Computed values

Within r2SCAN, F₃NbO (space group Cc, monoclinic) is found to have a density of 4.02 g/cm³, an energy above competing phases of 40 meV/atom and a cohesive energy of 5.60 eV/atom. Within r2SCAN, Be₈CuNi₄ (space group R3̄m, rhombohedral) is found to have a density of 5.44 g/cm³, an energy above competing phases of 40 meV/atom, a cohesive energy of 4.37 eV/atom and a states at Fermi level of 0.39 per eV per atom. Within r²SCAN+rVV10, AgIr₃Rh₂Sb₄Se₆Te₂ (space group P3̄, trigonal) is found to have a density of 9.34 g/cm³, an energy above competing phases of 43 meV/atom, a cohesive energy of 4.34 eV/atom and a states at Fermi level of 0.03 per eV per atom. AgAlBe₃O₅ (space group R3̄m, rhombohedral) was studied in r2SCAN, where its density equals 4.75 g/cm³, its energy above competing phases equals 23 meV/atom and its cohesive energy equals 5.84 eV/atom. O₄Pt₃Zn (space group P2/m, monoclinic) was studied in r2SCAN, where its density equals 12.35 g/cm³, its energy above competing phases equals 77 meV/atom, its cohesive energy equals 4.43 eV/atom and its states at Fermi level equals 0.15 per eV per atom. C₄PaTh₃ (space group R3̄m, rhombohedral) was studied in r2SCAN, where its density equals 10.87 g/cm³, its energy above competing phases equals -4 meV/atom, its cohesive energy equals 7.28 eV/atom and its states at Fermi level equals 0.31 per eV per atom. Within r²SCAN+rVV10, As₄GeSiZn₂ (space group I4̄2m, tetragonal) is found to have a density of 5.07 g/cm³, an energy above competing phases of 34 meV/atom and a cohesive energy of 3.27 eV/atom. Within r²SCAN+rVV10, Mg5Zn(NO3)(OH)7F4 (space group P21) is found to have a density of 2.77 g/cm³, an energy above competing phases of 42 meV/atom and a cohesive energy of 4.33 eV/atom. Dy₂O₃ (space group R3̄c, rhombohedral) was studied in r2SCAN, where its density equals 8.54 g/cm³ and its energy above competing phases equals 50 meV/atom. Experimentally, Dy2O3 (cubic, Ia-3) has a density of 8120 kg/m³, or 8.12 g/cm³. Within r²SCAN+rVV10, Al₆Sb₄Te₃ (space group R3, rhombohedral) is found to have a density of 4.38 g/cm³, an energy above competing phases of 15 meV/atom and a cohesive energy of 3.50 eV/atom. Within r2SCAN, MnNaSe₂ (space group R3̄m, rhombohedral) is found to have a density of 4.58 g/cm³, a cohesive energy of 3.35 eV/atom and a states at Fermi level of 0.401 per eV per atom. TaTc₂Ti (space group Fm3̄m, cubic) was studied in r2SCAN, where its density equals 11.47 g/cm³, its energy above competing phases equals -15 meV/atom, its cohesive energy equals 6.88 eV/atom and its states at Fermi level equals 0.74 per eV per atom. Within r2SCAN, AlKS₃Zn (space group Cc, monoclinic) is found to have a density of 2.64 g/cm³, an energy above competing phases of 80 meV/atom and a cohesive energy of 3.73 eV/atom. Within r2SCAN, Co₃O₆Rh (space group R3, rhombohedral) is found to have a density of 6.96 g/cm³, an energy above competing phases of 49 meV/atom and a cohesive energy of 4.83 eV/atom. H₅HoNiSr (space group P2₁3, cubic) was studied in r2SCAN, where its density equals 5.43 g/cm³ and its energy above competing phases equals 30 meV/atom. Within r2SCAN, AlInO₆Si₂ (space group I4₁/a, tetragonal) is found to have a density of 3.19 g/cm³, an energy above competing phases of 41 meV/atom and a cohesive energy of 6.00 eV/atom. MgTaRu2 (space group Fm-3m) was studied in r²SCAN+rVV10, where its density equals 11.34 g/cm³, its energy above competing phases equals 9 meV/atom, its cohesive energy equals 6.23 eV/atom and its states at Fermi level equals 0.70 per eV per atom. Within r2SCAN, C₂MoTi (space group R3̄m, rhombohedral) is found to have a density of 6.85 g/cm³, an energy above competing phases of 109 meV/atom, a cohesive energy of 6.91 eV/atom and a states at Fermi level of 0.31 per eV per atom. Within r²SCAN+rVV10, CuMg₂Se₆ (space group P3̄, trigonal) is found to have a density of 5.11 g/cm³, an energy above competing phases of 36 meV/atom, a cohesive energy of 3.35 eV/atom and a states at Fermi level of 0.34 per eV per atom. TiV2O3 (space group P-3m1) was studied in r2SCAN, where its density equals 5.56 g/cm³, its energy above competing phases equals 189 meV/atom and its cohesive energy equals 6.06 eV/atom. MgSnTe₂ (space group P6₃mc, hexagonal) was studied in r²SCAN+rVV10, where its density equals 5.64 g/cm³, its energy above competing phases equals 55 meV/atom and its cohesive energy equals 3.17 eV/atom. Within r²SCAN+rVV10, AsGa₃Se₃ (space group R3m, rhombohedral) is found to have a density of 5.23 g/cm³, an energy above competing phases of 24 meV/atom and a cohesive energy of 3.49 eV/atom. NNd (space group P6₃mc, hexagonal) was studied in LDA, where its density equals 6.88 g/cm³ and its energy above competing phases equals 101 meV/atom. When NNd (cubic, Fm-3m) is measured, the density is 7.69 g/cm³ (298 K). S₄Tm₃ (space group Cmmm, orthorhombic) was studied in r2SCAN, where its density equals 6.65 g/cm³, its energy above competing phases equals 2 meV/atom and its states at Fermi level equals 0.21 per eV per atom.